Q: What does r²SCAN give for K$_4$AuCuAs$_2$ (space group C2/m)?
A: The lattice constant a is 7.656 Å, the lattice constant b is 9.967 Å and the lattice parameter c is 5.960 Å.

Q: What does WC give for MgZn$_3$S$_2$TeSe (space group Pm)?
A: The formation energy from the elements is -0.79 eV per atom.

Q: What does r²SCAN+SOC give for the (001) surface of Au3Cu (space group Pmmn) (9.8 Å film)?
A: The work function Φ is 5.08 eV.

Task: estimate the revTPSS result for Ga-site Ge (site 1 of 4) in In$_3$Ga$_5$P$_8$ (space group Fmm2) (1 in 10) (remark: doubtful: it includes the strain energy of another functional's geometry).
Answer: energy of substitution 1.49 eV

Q: What does HSE06+D3(BJ) give for P-site Sn in PNF$_2$ (space group Cmc2$_1$) (1 in 8)?
A: The calculated widest gap in the density of states around E$_F$ is 3.668 eV, the calculated HOMO-LUMO gap is 1.591 eV, the M$_{tot}$ per cell is 1 μ_B and the maximum spin magnetic moment on a single atom is 0.581 μ_B.

Task: estimate the PBEsol+SOC result for the (0001) surface of RhCo3 (space group P63/mmc) (4.1 Å film).
Answer: net spin moment 1.59 μ_B/atom

Task: estimate the LDA result for vanadium-site Mn in α-vanadium pentoxide (space group Pmmn) (1 in 8).
Answer: M$_{tot}$ per cell 0.000 μ_B and maximum spin magnetic moment on a single atom 0.000 μ_B

Q: What does LDA give for Te-site S in Ga$_4$TeSe$_3$ (space group Pmn2$_1$) (1 in 4) (remark: doubtful: it includes the strain energy of another functional's geometry)?
A: The energy of substitution is -0.90 eV.

Q: What does LDA give for MnGe2Cl6 (space group C2/m)?
A: The maximum spin magnetic moment on a single atom is 4.542 μ_B.

Task: estimate the MACE-MPA-0 (machine-learned potential) result for YNiCu(100) (space group Pmma) (10.0 Å film).
Answer: surface energy σ 1.24 J m⁻²

Q: What does LDA give for a neutral Si vacancy (site 7 of 11) in Ge$_5$Si$_{11}$ (space group P3m1) (64-atom cell, Si-rich) (remark: doubtful: it includes the strain energy of another functional's geometry)?
A: The formation energy is 2.89 eV.

Q: What does GGA-PBEsol give for Mn3Fe4 (space group I4mm) (remark: doubtful)?
A: The formation energy from the elements is 0.00 eV per atom.

Q: What does AM05 give for Al-site Ni (next to 2 Al and 10 Pt) in Pt$_5$Al$_3$ (space group Pbam) (1 in 12) (remark: doubtful: it includes the strain energy of another functional's geometry)?
A: The energy of substitution is 1.89 eV.

Task: estimate the HSE06 result for K$_2$HgGeSe$_4$(100) (space group I$\bar{4}$2m) (7.9 Å film).
Answer: conduction band minimum below the vacuum level 3.14 eV

Q: What does HSE06 give for LaZrNbN$_3$(010) (space group P2$_1$/m) (9.9 Å film) (remark: doubtful: it includes the strain energy of another functional's geometry)?
A: The surface energy σ is 1.88 J m⁻².

Task: estimate the LDA result for Si$_2$CGe(100) (space group C2) (17.2 Å film).
Answer: calculated bandgap 0.27 eV

Q: What does vdW-DF2 give for the (110) surface of Rh8Al (space group I4/mmm) (22.7 Å film)?
A: The work function Φ is 5.38 eV.

Task: estimate the HISS result for the (101) facet of cadmium oxide (CdO) (space group I4/m) (10.4 Å film).
Answer: calculated bandgap 2.80 eV
When bulk CdO (Fm-3m) is measured, the optical gap is 2.3 eV.

Task: estimate the GGA-PBEsol result for Sm$_2$Ti$_2$O$_5$S$_2$(101) (space group I4/mmm) (3.7 Å film).
Answer: work function Φ 5.06 eV

Q: What does HSE06 give for CsNiCl3-type rubidium cobalt trichloride(11$\bar{2}$0) (13.8 Å film) (remark: doubtful: the cell's symmetry or starting geometry may have kept it from a lower structure)?
A: The conduction band minimum below the vacuum level is 3.35 eV.

Task: estimate the PET-OMat-S (machine-learned potential) result for Pd-site As (site 2 of 2) in D024 TiPd$_3$ (1 in 36).
Answer: energy of substitution 0.89 eV

Task: estimate the Stillinger-Weber (force field) result for Cd5HgS3Se3 (space group Cm).
Answer: bulk modulus B 58 GPa

Q: What does GGA-PBEsol give for Te-site Bi in Cu$_3$VSe$_2$Te$_2$ (space group Cmm2) (1 in 8)?
A: The energy of substitution is 1.57 eV.

Q: What does r²SCAN give for a neutral Sn vacancy (site 1 of 5) in Ca$_3$LaSn$_{12}$ (space group P4/mmm) (32-atom cell)?
A: The average outward displacement of the defect's nearest neighbors is -0.039 Å and the largest displacement of a host atom is 0.220 Å.